We ran LC-ωPBE-D3(BJ)/SMD//B3LYP-D4 on the cleavage of the Si–Cl bond in SiH(SiH₃)₂–Cl (a cluster model of halogen-etched silicon) by HF in aqueous solution (3 additional explicit water molecules, 1 M etchant, associative mechanism) (remark: this method missed its lab check) and found that its Gibbs free energy barrier at 25 °C (largest rise from the reactants or any preceding minimum) is 34.4 kJ mol⁻¹ and its log10 of the Eyring rate constant per bond (s⁻¹) at 25 °C and 1 M etchant is 6.8. We ran PBEsol on HSE06 geometries on a Si dangling bond (backed by three Si) (charge -1; 0.2 Å into the Si from the Si/SiO2 interface at the channel's lower face; nearest its centre are Si at 0.0 Å, Si at 2.4 Å and Si at 2.4 Å) in a stack of HfO₂/SiO₂:N/Si(001) (remark: atoms' shifts narrowly missed their lab check; one small model of the interface) and found that its initial-state ΔBE(Si 2p) due to the defect (avg. of 2 atoms, 3.7 Å from defect center) is -0.35 eV, its defect-induced O 1s core-level binding-energy shift without final-state effects, for an individual atom 3.8 Å from the defect centre is -0.11 eV, its defect-induced Si 2p core-level binding-energy shift without final-state effects, for an individual atom 3.8 Å from the defect centre is -0.34 eV, its initial-state ΔBE(Si 2p) due to the defect (avg. of 3 atoms, 3.9 Å from defect center) is -0.32 eV and its defect-induced O 1s core-level binding-energy shift without final-state effects, for an individual atom 4.0 Å from the defect centre is -0.30 eV. We ran optB88-vdW//rev-vdW-DF2 on the reaction AlH(CH3)2* → AlH(CH3)* + CH3* on Al/Ni-terminated NiAl(110) precovered with 8.5 CO per nm² (0.94 nm² cell) (remark: the same calculation in rev-vdW-DF2 missed its lab check on clean surfaces' barriers; any barrier to entering the layer is left out) and found that its ETS − E(gas-phase reactant) is -0.47 eV. When P42/nmc Hf₀.₅Zr₀.₅O₂ containing 6.25 cation% La, 3.12 cation% Ce and compensating vacancies on 1.56% of O sites (fully relaxed, single Zr₁₅Hf₁₄La₂CeO₆₃ SQS) is calculated with PBEsol (remark: not checked against measurements), the pseudocubic lattice parameter, shortest axis is 5.108 Å, the median of the three pseudocubic lattice parameters is 5.120 Å and the longest pseudocubic lattice constant is 5.176 Å. We ran HSE06 on r²SCAN geometries on an O atom (bonded to 3 Ga; 3.15 Å from the defect) at an O vacancy (charge +2; the missing O was bonded to 3 Ga; nearest metals Ga at 2.4 Å, Ga at 2.5 Å, Ga at 2.6 Å, Ga at 3.5 Å and Ga at 3.5 Å) in non-crystalline Ga₂O₃ (remark: such values missed their lab check; a learned potential made the glass; includes a lasting rearrangement of the glass) and found that its ¹⁷O quadrupole coupling constant (C_Q) is 6.29 MHz. When interstitial Fe neighboring substitutional Zn in silicon-I (charge -1, spin 3/2, about C3v symmetry, nucleus: Si with 4 Si at 2.35 to 2.36 Å, 4.61 Å from the atom with the most spin, mean of 3 alike) is calculated with r²SCAN on HSE06 geometries, the net spin within the atom's Voronoi cell is 0.004 electrons. When MoCl5 adsorbed on amorphous TiO₂ surface bearing 4.1 OH groups per nm² (supercell area of 1.46 nm²) is calculated with transition-state theory on optB88-vdW//r²SCAN+rVV10 (remark: not checked against measurements; includes a surface proton's move; one patch of a glass that a learned potential made), the molecular desorption activation energy from the local Arrhenius slope at 250 °C is 1.28 eV, the log10 of the rate constant for non-dissociative desorption in s⁻¹ at 150 °C is 3.1, the log10 of the rate constant for non-dissociative desorption in s⁻¹ at 250 °C is 6.0, the log10 of the rate constant for non-dissociative desorption in s⁻¹ at 350 °C is 8.0 and the log10 of the rate constant for non-dissociative desorption in s⁻¹ at 450 °C is 9.4. When an O atom (bonded to 2 In and 1 Ga at 1.81 to 2.24 Å) in amorphous 4:2:3 indium-gallium-zinc oxide (quenched sample no. 4, free of defects) is calculated with HSE06 on r²SCAN geometries (remark: such values missed their lab check; a learned potential made the glass), the ¹⁷O quadrupole coupling constant (C_Q) is 4.87 MHz. When gaseous MoF2(OH)⁻ (triplet, anion of: difluoro(hydroxo)molybdenum) is calculated with ωB97X-D3(BJ) (remark: a ground state's spin is unsure), the Mo–F distance (center to ligand) is 1.913 Å, the Mo-O internuclear distance is 1.915 Å, the ∠F–Mo–F is 121 deg and the ∠F–Mo–O is 119 deg. When interstitial H neighboring interstitial F in alpha-quartz silicon dioxide (P3₂21, No. 154) (charge +1, spin 1/2, about C1 symmetry, nucleus: F with 1 Si at 1.63 Å, part of the defect, 2.08 Å from the atom with the most spin) is calculated with PBEsol on HSE06 geometries (remark: HSE06, which gave the structure, may spread the hole too far), the net spin within the atom's Voronoi cell is 0.160 electrons. We ran rev-vdW-DF2 on the band of the Si-Ge stretch of GeH3 bonded to Si (mixed with the motion of the slab's own bonds; 2 modes per cell) at the reacting site after the step Ge2H6(g) → GeH3* + GeH3* (at the two atoms of one dimer (bare Si and bare Si)) on otherwise H-covered Si0.25Ge0.75(001)-2×1 (2.5 nm² cell) (remark: not checked against measurements; the product may have lower forms) and found that its out-of-plane IR intensity per cell is 0.0 km/mol. We ran scalar-relativistic MP2 on a pair of neutral Ne and Cu atoms in vacuum (lowest-energy electronic solution found, vs. two non-interacting atoms) (remark: not checked against measurements) and found that its interatomic potential at 0.45 Å is 774.0 eV, its interatomic potential at 0.5 Å is 561.6 eV, its interatomic potential at 0.6 Å is 316.2 eV, its interatomic potential at 0.7 Å is 190.7 eV, its interatomic potential at 0.8 Å is 119.0 eV and its interatomic potential at 0.9 Å is 73.17 eV.